alpha-TcCl3, Te_Cl (site 2 of 3), 1/18 substitution by hybrid DFT (HSE06) (remark: doubtful: the cells may be in different spin or electronic states, so their differences needn't come from the stated change) => calculated maximum gap around the Fermi energy 1.145 eV, calculated electronic gap between occupied and empty levels 1.145 eV
Au7 Cu2 (P-62m), neutral B_i, supercell size: 27 atoms by HISS (remark: doubtful) => mean density of states in a window of roughly ±0.4 eV centred on EF 0.215 states/eV per atom
Ru1 Ti3 (P4/mmm) by PET-OMAD-S (machine-learned potential) => volume 15.3 A^3/atom
Al1 Cu3 Te4 (I-42m) by DFT (PBEsol) => mean density of states in a window of roughly ±0.4 eV centred on EF 0.535 states/eV per atom
In2 Sn7 (P-31m), (10-10) surface plane, 4.9 Å thick layer by hybrid DFT (HSE06) (remark: doubtful: the cells may differ in a second way, such as a distortion that only some of them made, so their differences needn't come from the stated change) => mean density of states in a window of roughly ±0.2 eV centred on EF 0.518 states/eV per atom
La1 N4 Nb1 Sr2 (Pmn2_1), neutral V_N (site 2 of 3), supercell size: 32 atoms by DFT (r2SCAN) => M_tot per cell 1 μB, maximum spin magnetic moment on a single atom 0.079 μB
O4 Pb1 Zr1 (I4_1md) by hybrid DFT (HSE06) => calculated E_gap 2.43 eV
As1 C2 Ge1 Zr4 (P-6m2), (11-20) surface plane, 8.4 Å thick layer by DFT (LDA) => mean density of states in a window of roughly ±0.2 eV centred on EF 0.398 states/eV per atom
Al2 Cu1 Li1 Se4 (I-4), neutral V_Li, supercell size: 64 atoms by OFR2 (remark: doubtful: the moment doesn't fit the electron count, so bands are partly filled on this k-mesh) => M_tot per cell 0.733 μB, maximum spin magnetic moment on a single atom 0.068 μB
Mo2 O9 Zn3 (P2_1/m), Hf_Mo (site 2 of 2), 1/4 substitution by DFT (r2SCAN) => mean distance between the dopant and its 4 nearest neighbours 1.943 Å, change in average atomic volume 0.308 %
Co2 Cr1 (Cmcm) by MACE-MPA-0 (machine-learned potential) => volume 10.6 A^3/atom
Sc8Si3Te4Se (R-3m), neutral Si interstitial, 32-atom cell by r2SCAN+D3(BJ)-ATM => mean density of states in a window of roughly ±0.4 eV centred on EF 0.401 states/eV per atom
Cd4 Se1 Te4 Zn1 (Cm), (0 1 0) surface plane, 6.7 Å thick layer by hybrid DFT (HSE06) => surface energy γ 0.26 J/m²
Fe2 Mg1 Sc3 (P4/mmm), (1 1 0) surface plane, 6.6 Å thick layer by DFT (r2SCAN) => magnetization M 0.50 μ_B/atom
In1 Mg1 Pt2, (100)-oriented film, ~8 Å thick ({110} of the parent tetragonal lattice) by DFT (PBEsol) => a 4.155 Å, b lattice parameter 7.540 Å, mean NN distance 2.712 Å, thickness between the outermost atoms 6.934 Å
Al2 Ge2 O7 (P2_1/m), neutral V_Ge (site 1 of 2), supercell size: 44 atoms by DFT (r2SCAN) => maximum spin magnetic moment on a single atom 0.756 μB
Au1 Ba1 Sn1 (P6_3/mmc) by r2SCAN+SOC => mean density of states in a window of roughly ±0.2 eV centred on EF 0.934 states/eV per atom
Cd1 Hg1 S2 (I-42d), Zn_Cd, 1/8 substitution by DFT (PBEsol) => energy of substitution -0.28 eV
Ta3NbW8 (Cm) by DFT (r2SCAN) => heat of formation -0.10 eV atom⁻¹
Al2 Ca1 Mg2 N4 (Cm), neutral V_Mg (3-fold site), supercell size: 27 atoms by hybrid DFT (HSE06) => calculated maximum gap around the Fermi energy 1.641 eV, calculated electronic gap between occupied and empty levels 0.340 eV, M_tot per cell 2 μB, maximum spin magnetic moment on a single atom 0.545 μB
Ti3Ir2Pt (P4/mmm) by DFT (PBEsol) (remark: without LO-TO splitting) => highest phonon wavenumber at q = 0 (without LO–TO splitting) 298 cm-1
Ge3 Sn2 (I4_1) by DFT (r2SCAN) => mean density of states in a window of roughly ±0.4 eV centred on EF 0.037 states/eV per atom
Al3 C3 Ga1 (Pm) by DFT (PBEsol) (remark: doubtful: it relaxed to a cell whose proportions differ from the given one's by over 8%) => orientationally averaged effective hole mass (harmonic average) 0.620 m₀, optical transition energy (median) 5.373 eV, alloy formation enthalpy from the R-3m parent compounds Al4C3 and Ga4C3 5.402 meV/atom
Cd1 Pb2 Se4 Sn1 (R-3m), neutral V_Se (next to 3 Cd and 3 Pb), 32-atom cell, μi = μi(pure element) by mBEEF (remark: doubtful: it includes the strain energy of another functional's geometry) => formation energy E_f 2.20 eV